DFT results

Task: estimate the PET-OMat-S (machine-learned potential) result for Na2NiCoAs2 (space group P-4m2).
Answer: bulk modulus B0 43 GPa

Q: What does EAM (force field) give for FeCo7 (space group Cmm2)?
A: The G_VRH is 60.22 GPa, the VRH Young's modulus is 162.7 GPa, the Voigt-Reuss-Hill Poisson ratio ν_VRH is 0.350, the speed of sound (longitudinal, polycrystalline) is 5.479 km s⁻¹, the transverse wave speed cT in a polycrystalline solid is 2.629 km s⁻¹ and the θD from elastic constants is 393.8 K.

Q: What does PBE+D3(BJ) give for NbReS4 (space group P-6m2)?
A: The net spin moment is 0.04 μB/atom.

Task: estimate the PBE result for hcp iridium (biaxially strained by -3% in the (0001) plane) (remark: without LO-TO splitting).
Answer: highest-frequency Γ mode without LO–TO splitting 186 cm-1

Task: estimate the r²SCAN result for BaSrCaMgSi2O8 (space group P3m1) (remark: doubtful: it includes the strain energy of another functional's geometry).
Answer: ΔHf -3.28 eV atom⁻¹

Task: estimate the LAK result for AuInSbCl (space group R3m) (under 1.5 GPa).
Answer: DOS near EF (about ±0.2 eV) 0.490 states/eV per atom and Fermi-surface average of vF 5.704 10⁵ m/s

Task: estimate the PBE result for zinc-blende aluminum phosphide (space group F-43m).
Answer: mh* (harmonic average over directions) 0.352 m_0

Q: What does PBE give for Co4CdB4Pb (space group Cmmm)?
A: The V/N is 11.2 Å^3/atom.

Task: estimate the PBEsol result for Fe3CoNi2 (space group P4/mmm) (biaxially strained by +1% in the (001) plane).
Answer: DOS near EF (about ±0.2 eV) 0.874 states/eV per atom, spin polarization near the Fermi level -61.85 % and largest atomic spin magnetic moment 2.729 μB

Task: estimate the r²SCAN result for HfZrO4 (HZO) (space group Pc) (biaxially strained by -1.5% in the (001) plane).
Answer: distance from O to its farthest first-shell neighbor 2.248 Å and lattice strain Δd/d0 of the (001) planes 0.971 %

Q: What does r²SCAN give for CsCl-type IrAl?
A: The D_calc is 13.56 g/cm³, the mean nearest-neighbour distance is 2.593 Å, the lattice parameter a is 2.994 Å and the mean bond length between the Ir site and its 8 nearest neighbours is 2.593 Å.
In experiments on IrAl (Pm-3m), the density is 13.709 g/cm³ (X-ray) and a = 2.987 Å (B2, Ir-rich, nominal 49 at.% Al, powder metallurgy alloy, XRD).

Q: What does MACE-MPA-0 (machine-learned potential) give for In2AlAs3 (space group P3m1)?
A: The bulk modulus B0 is 56 GPa.

Task: estimate the rVV10 result for Rb2CaH4 (space group I4/mmm).
Answer: electron effective mass m* 0.75 m_0

Q: What does revPBE give for Ag2PdSn (space group Pm) (-3% strain applied along the [001] axis)?
A: The DOS near EF (about ±0.2 eV) is 0.343 states/eV per atom.

Task: estimate the r²SCAN result for HfTi2IrSi4 (space group Pm) (biaxially strained by +2.4% in the (001) plane).
Answer: V/N 15.3 Å^3/atom

Q: What does r²SCAN give for rock-salt hafnium carbide (space group Fm-3m) (-3% strain applied along the [001] axis)?
A: The computed band gap is 0.00 eV.